{"compound": "baddeleyite-type hafnium dioxide", "system": "Ta(Hf)-La(Hf), charge -1, spin 1/2, about C1 symmetry, nucleus: Ta with 7 O at 1.98 to 2.25 Å, part of the defect and with the most spin", "method": "HSE06", "remark": "transition-metal guests' couplings missed their lab check; the orbital term is left out, and may be large; the isotropic part lacks core polarization; in a test radical the isotropic part was over 25% off the all-electron value", "dipolar hyperfine coupling constant of ¹⁸¹Ta (T in A∥ = a_iso + 2T) [MHz]": -70.7}
{"compound": "monoclinic zirconium oxide", "system": "Ta(Zr)-Cl(O), charge +1, spin 1/2, on the O site with 3 Zr at a mean 2.09 Å, about C1 symmetry, nucleus: Ta with 6 O at 2.03 to 2.20 Å and 1 Cl at 2.37 Å, part of the defect and with the most spin", "method": "HSE06", "remark": "transition-metal guests' couplings missed their lab check; the orbital term is left out, and may be large; the isotropic part lacks core polarization; in a test radical the isotropic part was over 25% off the all-electron value", "dipolar hyperfine coupling constant of ¹⁸¹Ta (T in A∥ = a_iso + 2T) [MHz]": 50.7}